First-principles data

interstitial H in amorphous In-Hf-Zn oxide (In:Hf:Zn = 3:1:2) was studied in HSE06 (remark: a learned potential made the glass; not checked against measurements; leaves out levels buried in the valence band; some of its traps are shallow in r2SCAN, and may ionise in a larger cell), where its standard deviation over sites of the occupied Kohn-Sham defect level, charge -1, hydroxyl beside two trapped electrons equals 0.38 eV.